[TM] Pt2SSe3, sheet: ionization energy = 5.91 eV
[r²SCAN+D3(BJ)] γ-Nb4N3 [I4/mmm]: density of states within about 0.4 eV of the Fermi level = 0.371 states/eV per atom
[PET-MAD-S 1.6 (machine-learned potential)] orthorhombic As3Ga2In3Sb2 [Imm2]: formation energy = -0.30 eV/atom
[PET-OMat-S (machine-learned potential)] (010)-oriented orthorhombic intermetallic VPd5 surface [Cmmm], slab thickness = 17.1 Å: surface energy = 1.42 J/m2